Computed values

compound; space group; case; functional; remark; relative energy vs. the P4mm polymorph [meV/atom]
ZrPbO3; I4/m; -; PBE; -; 21.10
tausonite (TiSrO3); -; -; PBE+SOC; -; 0.85
WTeO6; Fm-3m; -; PBEsol; -; -9.41
cubic BaTiO3; Pm-3m; -; PBEsol; -; 4.08
CuSbSe2; Immm; -; r2SCAN+rVV10; doubtful: it includes the strain energy of another functional's geometry; 94.19
cubic perovskite TiPbO3; -; started as Pmmm; PBE; doubtful: it includes the strain energy of another functional's geometry; 25.97
BiAgO2; P63/mmc; -; MACE-MPA-0 (machine-learned potential); -; -185.0
KNbO3; Pm-3m; -; MS2; -; 4.60